Calculated properties

When In on Si's site next to interstitial Fe in diamond cubic Si [Fd-3m] (charge 0, spin 3/2, about C2v symmetry, nucleus: Si with 4 Si at 2.35 to 2.39 Å and 1 Fe at 2.81 Å, 2.81 Å from the atom with the most spin) is calculated with HSE06, the ∫(ρ↑ − ρ↓) dV over the atom's Voronoi cell is -0.022 electrons, the net s-electron spin within the atom's projector augmented-wave sphere is 0.001 electrons, the N_p↑ − N_p↓ in the atom's PAW sphere is -0.012 electrons and the d contribution to the site's PAW-sphere spin magnetisation is 0.002 electrons.
We ran PBEsol on HSE06 geometries on the (C_O + C_O) complex in alpha-quartz SiO2 (charge +1, spin 1/2, about C1 symmetry, nucleus: Si with 2 O at 1.57 Å and 2 C at 1.82 to 1.87 Å, 1.87 Å from the atom with the most spin) (remark: this charge is never the stable one) and found that its ∫(ρ↑ − ρ↓) dV over the atom's Voronoi cell is 0.210 electrons.
When the V_Zr defect in ordered Hf0.5Zr0.5O2 [Pc, no. 7] (polar orthorhombic phase, Hf and Zr in alternate (001) planes, charge -3, spin 1/2, about C1 symmetry, nucleus: Hf with 7 O at 2.01 to 2.31 Å, 4.17 Å from the atom with the most spin) is calculated with PBEsol on HSE06 geometries (remark: this charge is never the stable one), the ∫(ρ↑ − ρ↓) dV over the atom's Voronoi cell is 0.008 electrons.
When the C_i defect in zincblende Si0.5Ge0.5 (an ordered alloy, charge -1, spin 1/2, about Cs symmetry, nucleus: Si with 4 Ge at 2.38 to 2.40 Å, 5.74 Å from the atom with the most spin, mean of 4 alike) is calculated with DD-PBE0 on HSE06 geometries, the ∫(ρ↑ − ρ↓) dV over the atom's Voronoi cell is 0.015 electrons.
We ran PBEsol on HSE06 geometries on As on Si's site next to O on C's site in 4H-SiC [P63mc] (4H polytype, charge +2, spin 1/2, on the hexagonal site of C and the quasi-cubic site of Si, about Cs symmetry, nucleus: Si with 4 C at 1.87 to 1.89 Å, 2.98 Å from the atom with the most spin) and found that its ∫(ρ↑ − ρ↓) dV over the atom's Voronoi cell is 0.024 electrons.
When the (H_i + H_i) complex in Si2N2O [Cmc21, no. 36] (charge +1, spin 1/2, about C1 symmetry, nucleus: Si with 1 O at 1.61 Å and 3 N at 1.70 to 1.82 Å, 3.35 Å from the atom with the most spin) is calculated with DD-PBE0 on HSE06 geometries (remark: this charge is never the stable one), the ∫(ρ↑ − ρ↓) dV over the atom's Voronoi cell is 0.000 electrons.
When C on O's site in monoclinic HfO2 [P21/c] (charge +1, spin 1/2, on the O site with 3 Hf at a mean 2.08 Å, about C1 symmetry, nucleus: Hf with 7 O at 2.05 to 2.24 Å, 3.03 Å from the atom with the most spin) is calculated with DD-PBE0 on HSE06 geometries, the ∫(ρ↑ − ρ↓) dV over the atom's Voronoi cell is 0.009 electrons.
We ran PBEsol on HSE06 geometries on the C_i defect in β-Si3N4 [P63/m, no. 176] (charge -1, spin 1/2, about Cs symmetry, nucleus: Si with 5 N at 1.76 to 1.94 Å, 1.9 Å from the atom with the most spin) and found that its ∫(ρ↑ − ρ↓) dV over the atom's Voronoi cell is -0.005 electrons.
When the (V_Ga + V_P) complex in 3C-GaP (charge -1, spin 1/2, about Cs symmetry, nucleus: Ga with 4 P at 2.36 to 2.39 Å, 6.78 Å from the atom with the most spin) is calculated with PBEsol on HSE06 geometries (remark: this charge is never the stable one), the ∫(ρ↑ − ρ↓) dV over the atom's Voronoi cell is 0.007 electrons.
When the (V_As + V_Ga) complex in zincblende GaAs [F-43m, no. 216] (charge +1, spin 1/2, about Cs symmetry, nucleus: Ga with 4 As at 2.41 to 2.51 Å, 4.6 Å from the atom with the most spin, mean of 2 alike) is calculated with HSE06 (remark: sensitive to the k-mesh), the ∫(ρ↑ − ρ↓) dV over the atom's Voronoi cell is -0.001 electrons, the net s-electron spin within the atom's projector augmented-wave sphere is -0.001 electrons, the N_p↑ − N_p↓ in the atom's PAW sphere is -0.001 electrons and the d contribution to the site's PAW-sphere spin magnetisation is 0.001 electrons.
We ran r2SCAN on HSE06 geometries on F on O's site next to a vacancy of Sn in rutile SnO2 [P42/mnm] (charge -2, spin 1/2, about C1 symmetry, nucleus: Sn with 6 O at 2.02 to 2.08 Å, 2.07 Å from the atom with the most spin) and found that its ∫(ρ↑ − ρ↓) dV over the atom's Voronoi cell is -0.007 electrons.
When the (C_O + H_i) complex in monoclinic ZrO2 [P21/c, no. 14] (charge 0, spin 1/2, on the O site with 3 Zr at a mean 2.09 Å, about C1 symmetry, nucleus: C with 1 H at 1.10 Å and 3 Zr at 2.20 to 2.33 Å, part of the defect and with the most spin) is calculated with r2SCAN on HSE06 geometries (remark: this charge is never the stable one), the ∫(ρ↑ − ρ↓) dV over the atom's Voronoi cell is 0.683 electrons.